Simulation summary

F diffusion along the Σ3 (110) twist grain boundary in bcc W by r2SCAN (remark: this method missed its lab check) → relative energy of substitutional F, referenced to the most stable F state there 0.00 eV, ΔE(F_i) relative to the most stable F state there 0.29 eV
in-plane diffusion of F in the Σ = 7 (321)[-111] symmetric tilt grain boundary of Rh (fcc) by r2SCAN (remark: this method missed its lab check) → relative energy of substitutional F, referenced to the most stable F state there 0.00 eV, relative energy of the substitutional F–vacancy pair on Rh sites, referenced to the most stable F state there 0.40 eV, ΔE(F_i) relative to the most stable F state there 0.67 eV